Simulation summary

the aqueous cleavage of the Sn-O bond of Sn(OH)F2-OSn(OH)3 (a cluster model of SnO2) by H3PO4, 3 further explicit waters, etchant at 1 mol/L, a path on which the metal first binds the new group by r2SCAN-D4/SMD//B3LYP-D4 (remark: this method missed its lab check; rough, as its top isn't a saddle; the metal has fewer neighbors than in many solids, so may react far more easily than its film; the metal may hold too few waters; ωB97M-V's barriers on metals are below measured ones; forms with a further bridge, which can be much lower, were left out) → Gibbs energy barrier at 25 °C (largest rise from the reactants or any minimum reached first) 47.4 kJ/mol, log10 of the Eyring rate per bond in s⁻¹ (25 °C, 1 mol/L of etchant) 4.5
H3PO4-promoted Si–N hydrolysis of the silicon nitride model cluster Si(NH2)F2-N(SiH3)2 in water, associative pathway, 3 additional explicit waters, etchant concentration 1 mol/L by ωB97M-V/SMD//B3LYP-D4 (remark: this method missed its lab check; probably overstates the barrier, as another protonated group would leave first; another of the molecules may react from a side branch more easily; ωB97M-V's Si-N barriers are far below those from measured etch rates) → Gibbs energy barrier at 25 °C (largest rise from the reactants or any minimum reached first) 50.9 kJ/mol, log10 of the Eyring rate per bond in s⁻¹ (25 °C, 1 mol/L of etchant) 3.9
the aqueous cleavage of the Si-O bond of SiH(SiH3)2-OH (a cluster model of silicon) by water, 3 further explicit waters, in pure water, associative path by PBE0-D3(BJ)/SMD//B3LYP-D4 (remark: this method missed its lab check) → Gibbs energy barrier at 25 °C (largest rise from the reactants or any minimum reached first) 89.3 kJ/mol, log10 of the Eyring rate per bond in s⁻¹ (25 °C, in pure water) -2.9
aqueous Zr-O scission with HF as the etching species (Zr(OH)2F-OZr(OH)3 cluster for ZrO2), 3 additional explicit H₂O, etchant at 1 mol L⁻¹, path starting with binding of the new group at the metal center by PBE0-D3(BJ)/SMD//B3LYP-D4 (remark: this method missed its lab check; the metal has fewer neighbors than in many solids, so may react far more easily than its film; the metal may hold too few waters; ωB97M-V's barriers on metals are below measured ones; forms with a further bridge, which can be much lower, were left out) → Gibbs energy barrier at 25 °C (largest rise from the reactants or any minimum reached first) 43.2 kJ/mol, log10 of the Eyring rate per bond in s⁻¹ (25 °C, 1 mol/L of etchant) 5.2
the aqueous cleavage of the Si-O bond of Si(GeH3)3-OH (a cluster model of SiGe) by H3PO4, 3 further explicit waters, etchant at 1 mol/L, direct path with no adduct by r2SCAN-D4/SMD//B3LYP-D4 (remark: this method missed its lab check) → Gibbs energy barrier at 25 °C (largest rise from the reactants or any minimum reached first) 70.1 kJ/mol, log10 of the Eyring rate per bond in s⁻¹ (25 °C, 1 mol/L of etchant) 0.5
the aqueous cleavage of the Si-Ge bond of SiH(GeH3)2-GeH3 (a cluster model of SiGe) by F⁻ with NH4⁺, 3 further explicit waters, etchant at 1 mol/L, its parts already together, associative path by ωB97M-V/SMD//B3LYP-D4 (remark: this method missed its lab check; ωB97M-V's barriers for Ge and SiGe are far above those from measured etch rates) → Gibbs energy barrier at 25 °C (largest rise from the reactants or any minimum reached first) 93.2 kJ/mol, log10 of the Eyring rate per bond in s⁻¹ (25 °C, 1 mol/L of preassociated etchant) -3.5
the aqueous oxidation of the Si-H bond of SiH(OH)2-H by HO2⁻, 3 further explicit waters, etchant at 1 mol/L, multistep oxidation by PBE0-D3(BJ)/SMD//B3LYP-D4 (remark: this method missed its lab check) → Gibbs energy barrier at 25 °C (largest rise from the reactants or any minimum reached first) 54.7 kJ/mol, log10 of the Eyring rate per bond in s⁻¹ (25 °C, 1 mol/L of etchant) 3.2
wet-etch step in which aqueous HF cleaves the Si-Si bond of the SiF3-Si(SiH3)(GeH3)2 cluster representing SiGe, associative pathway, 3 additional explicit waters, etchant concentration 1 mol/L by ωB97M-V/SMD//B3LYP-D4 (remark: this method missed its lab check; B3LYP-D4 and ωB97M-V disagree, so the saddle may be misplaced; a lower path may exist) → Gibbs energy barrier at 25 °C (largest rise from the reactants or any minimum reached first) 83.3 kJ/mol, log10 of the Eyring rate per bond in s⁻¹ (25 °C, 1 mol/L of etchant) -1.8, log10 of the second-order Eyring rate constant per bond in L mol⁻¹ s⁻¹ (25 °C, dilute limit) -1.8
the aqueous cleavage of the Si-N bond of Si(NH2)3-NH2 (a cluster model of silicon nitride) by HF, 1 further explicit water, etchant at 1 mol/L, associative path by LC-ωPBE-D3(BJ)/SMD//B3LYP-D4 (remark: this method missed its lab check; ωB97M-V's Si-N barriers are far below those from measured etch rates) → Gibbs energy barrier at 25 °C (largest rise from the reactants or any minimum reached first) 21.5 kJ/mol, log10 of the Eyring rate per bond in s⁻¹ (25 °C, 1 mol/L of etchant) 9.0
water-induced Ge–Si bond scission in aqueous GeH2(SiH3)-SiH3 (a molecular model of SiGe), 4 additional explicit water molecules, pure water, direct pathway without an adduct by LC-ωPBE-D3(BJ)/SMD//B3LYP-D4 (remark: this method missed its lab check; a structure keeps a stray imaginary mode; ωB97M-V's barriers for Ge and SiGe are far above those from measured etch rates) → Gibbs energy barrier at 25 °C (largest rise from the reactants or any minimum reached first) 209.0 kJ/mol, log10 of the Eyring rate per bond in s⁻¹ (25 °C, in pure water) -23.8
acidic Si-O hydrolysis of SiF3-OSn(OH)3 (Sn silicate cluster) with H3O⁺(aq), associative pathway, 3 additional explicit waters, etchant concentration 1 mol/L by ωB97M-V/C-PCM//B3LYP-D4 (remark: this method missed its lab check; a structure keeps a stray imaginary mode; the metal has fewer neighbors than in many solids, so may react far more easily than its film; the metal may hold too few waters; forms with a further bridge, which can be much lower, were left out) → Gibbs energy barrier at 25 °C (largest rise from the reactants or any minimum reached first) 44.6 kJ/mol, log10 of the Eyring rate per bond in s⁻¹ (25 °C, 1 mol/L of etchant) 5.0
H2SO4-promoted Si–N hydrolysis of the silicon nitride model cluster SiF3-NHSiH3 in water, 1 M pre-complexed etchant, +3 explicit H2O, associative route by ωB97M-V/C-PCM//B3LYP-D4 (remark: this method missed its lab check; rough, as its top isn't a saddle; ωB97M-V's Si-N barriers are far below those from measured etch rates) → Gibbs energy barrier at 25 °C (largest rise from the reactants or any minimum reached first, even off the path) 51.6 kJ/mol